When Hf0.5Zr0.5O2:(Ge,Ti) in the polar Pca2₁ phase, on 6.25% and 6.25% of cation sites respectively (no applied stress, Hf14Zr14Ge2Ti2O64 quasirandom supercell (one configuration), homogeneous reversal via polar-spacer layer interchange) is calculated with r²SCAN+rVV10 (remark: not checked against measurements; another path to the same state is lower), the energy barrier for polarization reversal is 34.5 meV per formula unit.

We ran r2SCAN on o-ZrO2 (Pca2₁, polar) with 3.12% of O sites vacant and uncompensated (Zr32O62 supercell of a (001) film at -2% biaxial strain, uniform switching path through Pbcm with oxygen crossing the cation planes) (remark: not checked against measurements) and found that its energy barrier for polarization reversal is 115.5 meV per formula unit, its energy difference between the reversed and initial states at fixed dopant positions is 2.0 meV per formula unit and its ½ΔP on switching, c-axis component is 64.5 μC cm⁻².

When wurtzite AlN with Sr on 8.33% of the cation sites and Zr on 8.33% of the cation sites (stress-free, one quasi-random Al40Sr4Zr4N48 cell, uniform polarization reversal through the layered hexagonal structure) is calculated with LDA (remark: not checked against measurements), the energy barrier for polarization reversal is 216.5 meV per formula unit, the energy difference between the reversed and initial states at fixed dopant positions is 24.4 meV per formula unit and the ½ΔP on switching, c-axis component is 123.9 μC cm⁻².

When Sr-Ti co-doped wurtzite AlN with 8.33% Sr and 8.33% Ti on the cation sites (unstressed, one Al40Sr4Ti4N48 SQS, +P to −P along the lowest unconstrained path located, 48 f.u. switched) is calculated with r²SCAN+rVV10 (remark: not checked against measurements), the energy barrier for polarization reversal is 74.5 meV per formula unit.

When polar orthorhombic (Pca21) Hf0.5Zr0.5O2 with Gd on 12.5% of the cation sites and compensating vacancies on 3.12% of the O sites ((001) film at +2% biaxial strain, one quasi-random Hf14Zr14Gd4O62 cell, uniform polarization reversal with oxygen crossing the cation planes, through Pbcm) is calculated with HSE06 on r²SCAN+rVV10 geometries (remark: not checked against measurements), the energy barrier for polarization reversal is 197.0 meV per formula unit.

When polar orthorhombic (Pca21) Hf0.25Zr0.75O2 with Si on 3.12% of the cation sites (stress-free, one quasi-random Zr24Hf7SiO64 cell, uniform polarization reversal through the tetragonal structure) is calculated with HSE06 on r²SCAN+rVV10 geometries (remark: not checked against measurements), the energy barrier for polarization reversal is 11.9 meV per formula unit.

We ran PBEsol on Nd-substituted polar orthorhombic ZrO2 with Nd on 6.25% of cation sites and 1.56% of the O sites vacant to compensate it (film orientation (001), 0% biaxial strain, single quasi-random Zr30Nd2O63 supercell, lowest unconstrained path located for switching 32 formula units) (remark: not checked against measurements) and found that its energy barrier for polarization reversal is 22.7 meV per formula unit.

We ran PBEsol on wurtzite Al0.75Sc0.25N with Mg on 4.17% of the cation sites and Zr on 4.17% of the cation sites (stress-free, one quasi-random Al32Sc12Zr2Mg2N48 cell, uniform polarization reversal through the layered hexagonal structure) (remark: not checked against measurements) and found that its energy barrier for polarization reversal is 60.2 meV per formula unit, its energy difference between the reversed and initial states at fixed dopant positions is 10.5 meV per formula unit and its ½ΔP on switching, c-axis component is 109.4 μC cm⁻².